## silicon containing 10^19.65 Ga atoms/cm³ and 10^16 P atoms/cm³, heat-treated at 600 °C following growth in a 10^−4 bar hydrogen ambient at 1100 °C
VASP (PBEsol) results
decimal logarithm of the hole number density per cubic centimetre: 19.65
acceptor level measured from the valence-band edge: 0.0362 eV
log₁₀ solid solubility (cm⁻³): 20.22
supersaturation expressed as a chemical potential difference: -0.195 eV

## Ni7Pb4As6 in R-3m
r²SCAN results
formation energy from the elements: -0.20 eV atom⁻¹